DFT results

HSE06 on r2SCAN geometries predicts that an In atom (bonded to 5 O; 2.76 Å from the defect) at an O vacancy holding one H (charge -1; as H on metal; the missing O was bonded to 3 In and 1 Zn; nearest metals Zn at 1.7 Å, In at 2.1 Å, In at 2.4 Å, In at 2.5 Å and In at 3.5 Å) in In-Ga-Zn oxide (amorphous, 3:1:2 metal atomic ratio) (remark: such values missed their lab check, which had only other elements; a learned potential made the glass; it may ionize in a larger cell; metals trap two of the electrons, and in HSE06 such forms are almost never as stable as charge +1) has a ¹¹⁵In quadrupolar coupling constant C_Q of -252 MHz. r²SCAN predicts that an In atom (bonded to 6 O at 2.08 to 2.37 Å) in In-Ga-Zn oxide (amorphous, 2:3:1 metal atomic ratio) (non-defective cell, melt-quench realization 2) (remark: such values missed their lab check, which had only other elements; a learned potential made the glass) has a ¹¹⁵In quadrupolar coupling constant C_Q of 197 MHz and a η_Q of 0.78. HSE06 on r2SCAN geometries predicts that an In atom (bonded to 4 O and 1 H; to 6 O without the defect; 2.00 Å from the defect) at an O vacancy holding one H (charge -1; as H on metal; the missing O was bonded to 4 In; nearest metals In at 1.7 Å, In at 2.2 Å, In at 2.3 Å, In at 2.6 Å and In at 3.7 Å) in In-Ga-Zn oxide (amorphous, 5:1:6 metal atomic ratio) (remark: such values missed their lab check, which had only other elements; a learned potential made the glass; it may ionize in a larger cell; metals trap two of the electrons, and in HSE06 such forms are almost never as stable as charge +1) has a ¹¹⁵In quadrupolar coupling constant C_Q of -306 MHz. HSE06 on r2SCAN geometries gives an In atom (bonded to 6 O; 3.96 Å from the defect) at interstitial H (charge -1; as a hydroxyl; nearest metals Zn at 2.4 Å, In at 2.5 Å, Zn at 2.5 Å, Zn at 2.9 Å and Ga at 3.1 Å) in low-density a-InGaZnO₄ model with ρ = 4.75 g·cm⁻³ (remark: such values missed their lab check, which had only other elements; a learned potential made the glass; metals trap two of the electrons, and in HSE06 such forms are almost never as stable as charge +1; the sign means little, as η is near 1) a ¹¹⁵In quadrupolar coupling constant C_Q of -208 MHz. LAK on r2SCAN geometries gives an In atom (bonded to 5 O; 3.52 Å from the defect) at interstitial H (charge +1; as a hydroxyl; nearest metals Ga at 2.4 Å, Zn at 2.5 Å, Ga at 2.5 Å, Ga at 2.8 Å and In at 2.9 Å) in amorphous In-Ga-Zn oxide (In:Ga:Zn = 2:2:1) (remark: such values missed their lab check, which had only other elements; a learned potential made the glass; includes a lasting rearrangement of the glass) a ¹¹⁵In quadrupolar coupling constant C_Q of 306 MHz. r²SCAN gives an In atom (neighbours O at 2.13, 2.23, 2.24, 2.25, 2.26 and 2.29 Å; nearest metal Ga at 3.34 Å; 2.57 Å from the defect) at interstitial H (charge +1; as a hydroxyl; nearest metals In at 2.6 Å, Zn at 2.6 Å, In at 2.6 Å, In at 2.6 Å and In at 2.7 Å) in In-Ga-Zn oxide (amorphous, 5:1:3 metal atomic ratio) (remark: such values missed their lab check, which had only other elements; a learned potential made the glass) a ¹¹⁵In quadrupolar coupling constant C_Q of 130 MHz and a η_Q of 0.17. LAK on r2SCAN geometries gives an In atom (bonded to 5 O at 2.08 to 2.23 Å) (the higher in coupling of 2 such) in amorphous In₂O₃ (non-defective cell, melt-quench realization 2) (remark: such values missed their lab check, which had only other elements; a learned potential made the glass) a ¹¹⁵In quadrupolar coupling constant C_Q of -135 MHz. r²SCAN gives an In atom (bonded to 5 O at 2.09 to 2.25 Å) in indium gallium oxide (amorphous, 3 In per 1 Ga) (non-defective cell, melt-quench realization 1) (remark: such values missed their lab check, which had only other elements; a learned potential made the glass) a ¹¹⁵In quadrupolar coupling constant C_Q of 175 MHz and a η_Q of 0.62.